Computed values

[DFT-HSE06] HfS2, sheet: calculated electronic band gap = 2.17 eV
[DFT-PBE] B₃C₆P₂N [P1, No. 1]: hole eff. mass (directional harmonic avg.) = 0.379 m₀